| Formula | System | Method | Minimum Rh–Cl bond length [Å] | Maximum bond length r_max(Rh–Cl) [Å] | Distance between rhodium and the coordinated water oxygen [Å] |
|---|---|---|---|---|---|
| [RhCl4(H2O)2]- in aqueous media | singlet state, octahedral geometry | B3LYP-D4/C-PCM with no outer waters | 2.333 | 2.385 | 2.139 |